BaIr2 (space group P4_332), Si_Ir center, sublattice concentration 1/16
functional: rev-vdW-DF2
electronic DOS in a window of about ±0.4 eV centered on the Fermi energy: 0.555 states/eV per atom

ordered Hf0.375Ti0.625N (space group R-3m), Zr_Hf center (site 1 of 2), 16.7% Zr doping
functional: r2SCAN meta-GGA
electronic DOS in a window of about ±0.4 eV centered on the Fermi energy: 0.378 states/eV per atom

La2Pt2Sc (space group P4/mbm)
functional: HISS
electronic DOS in a window of about ±0.4 eV centered on the Fermi energy: 0.816 states/eV per atom

HfCo6As4 (space group P-6m2)
functional: HSE06 hybrid DFT
electronic DOS in a window of about ±0.4 eV centered on the Fermi energy: 0.444 states/eV per atom

MoN4TaW2 (space group P-6m2)
functional: DFT (PBEsol)
electronic DOS in a window of about ±0.4 eV centered on the Fermi energy: 0.309 states/eV per atom

InLa2Rh4Sn3 (space group P-4m2), neutral In_Sn center (4-fold site), supercell of 30 atoms
functional: HSE12
electronic DOS in a window of about ±0.4 eV centered on the Fermi energy: 0.512 states/eV per atom

Al2Fe5Si (space group Fmmm), neutral Si_Fe center (14-fold site), supercell of 32 atoms
functional: DFT (PBEsol)
remark: doubtful: the average over energy may be far from the value at the Fermi level itself, and can even change the other way
electronic DOS in a window of about ±0.4 eV centered on the Fermi energy: 0.738 states/eV per atom

S2Ta (space group R-3m), Sc_Ta center, 8.33% Sc doping
functional: HSEsol
remark: doubtful: the cells may differ in a second way, such as a distortion that only some of them made, so their differences needn't come from the stated change
electronic DOS in a window of about ±0.4 eV centered on the Fermi energy: 0.224 states/eV per atom